First-principles data

When a neutral vacancy on the Hf sublattice (11-fold site) in trigonal Hf₆BGe₂ in P31m (27-atom host supercell) is calculated with DFT (LDA), the mean density of states in a window of roughly ±0.4 eV centred on EF is 0.764 states/eV per atom.
We ran DFT-HSE06 on a neutral Al-on-Ag antisite (site 3 of 3) in Sr2Ag4In3Al in P-4m2 (30-atom cell) and found that its mean density of states in a window of roughly ±0.4 eV centred on EF is 0.420 states/eV per atom.